Q: What does rev-vdW-DF2 give for PbSiCSn (R3m)?
A: The ρ_calc is 7.240 g/cm3, the nearest-neighbor distance averaged over all atoms is 2.242 Å, the unit cell dimension a is 3.308 Å, the unit-cell edge length c is 53.14 Å and the first-shell ⟨d⟩ at the Pb site is 3.170 Å.

Task: estimate the PBE result for Ti2SbAsTe5 (P3m1) (remark: doubtful: it includes the strain energy of another functional's geometry).
Answer: formation energy per atom -0.2 eV atom⁻¹

Q: What does PBE give for Zn5SSe3Te (Imm2) (-1.6% biaxial strain in the (001) plane)?
A: The V/N is 24 Å3/atom.

Q: What does r2SCAN give for BaSrTi2O6 (Cm) (+4.5% biaxial strain in the (001) plane)?
A: The elastic strain energy is 21.04 meV atom⁻¹ and the mean biaxial stress (tension positive) is 5.482 GPa.

Task: estimate the r2SCAN result for Nb2MoN3 (P-3m1).
Answer: ρ_calc 8.503 g/cm3, nearest-neighbor distance averaged over all atoms 2.184 Å, unit cell dimension a 3.113 Å, unit-cell edge length c 7.537 Å and average nearest-neighbor distance at the 6-coordinate Nb site 2.190 Å

Task: estimate the PBE result for CuAlSiSe4 (I-4) ((001) in-plane biaxial strain of -1.5%).
Answer: strain component in the direction normal to (001) 1.342 %

Task: estimate the MACE-MPA-0 (machine-learned potential) result for W2MoSi6 (C222).
Answer: K0 303 GPa

Task: estimate the MACE-MPA-0 (machine-learned potential) result for CdZnSnO4 (Imma) (-1.5% [100] uniaxial strain).
Answer: V/N 13 Å3/atom

Task: estimate the GLLB-SC result for ordered Ba0.5Ca0.5TiO3 (P4/mmm).
Answer: electron effective mass m* 0.74 m0

Q: What does PBE give for PbZrO3 (P4mm)?
A: The formation energy per atom is -2.5 eV atom⁻¹.

Task: estimate the PBEsol result for ordered MgSe0.25Te0.75 (P3m1).
Answer: calculated Eg (direct) 1.933 eV

Task: estimate the PET-OMAD-S (machine-learned potential) result for Si8C7Ge (Pm).
Answer: K0 184 GPa